1. Ba2Si3 [Cmcm]: r2SCAN average Ba Bader charge 1.10 e, average Si Bader charge -0.73 e
2. FeNiPt [C2]: r2SCAN μ_0M_s 1.26 T, spin polarization at the Fermi level -52 %